Calculated properties

Within LDA, wurtzite copper hydride (biaxial ε$_∥$ = +1.2%, (0001) plane) is found to have an electron effective mass m* of 0.16 mₑ.
La$_2$FeHgO$_6$ in R$\bar{3}$ was studied in GGA-PBEsol (remark: doubtful), where its mean atomic volume equals 13.1 Å³/atom.